Within r2SCAN+rVV10, a surface N atom (bonded to Si, and to Mo of the adsorbate; accepting an H bond from N; level with the adsorbate-free surface's top heavy atom) beside the adsorbed product of the step N-MoF5* + NH3 → N-MoF4(NH2)* + HF (earlier: MoF6 binds at N-H and loses F as HF) on β-Si3N4(0001) with 6.0 NH2 and 6.0 NH per nm² (coverage 0.67 per nm²) (remark: the product may have lower forms) is found to have a r(N-Si) of 1.74 Å, an interatomic distance of the N-Mo bond (substrate to adsorbate) of 1.77 Å and a H···A hydrogen-bond length (accepted from N) of 1.87 Å.